With optB86b-vdW, we obtain for parallel bilayer WSi2N4 at the midpoint between the AbBcBbA BcCaCcB and AbBcBbA CaAbAaC stackings (P⊥ = 8 GPa, sites bottom → top, anions uppercase) (remark: not checked against measurements) an energy (enthalpy) relative to AbBcBbA BcCaCcB stacking of 39.08 meV per unit cell and an interlayer distance between facing atomic planes of 2.645 Å.
Calculations on a parallel bilayer of MoSi2N4 with its upper layer shifted 5/12 of the cell's long diagonal from AbBcBbA AbBcBbA stacking (under a vertical pressure of 2 GPa, sites lettered from the bottom, anions in capitals, AbBcBbA BcCaCcB is at 1/3) with r²SCAN+rVV10 (remark: not checked against measurements) yield an energy (enthalpy) relative to AbBcBbA BcCaCcB stacking of 10.61 meV per unit cell, an interlayer distance between facing atomic planes of 2.874 Å and a Δφ (electrostatic potential in vacuum, above minus below) of 128.8 mV.